Calculations on Sn2SiGeSe8 (space group P-1) with r²SCAN+rVV10 (remark: doubtful: it includes the strain energy of another functional's geometry) yield a mixing enthalpy with respect to C2/m SnGeSe4 and C2/m SnSiSe4 of -0.113 meV atom⁻¹.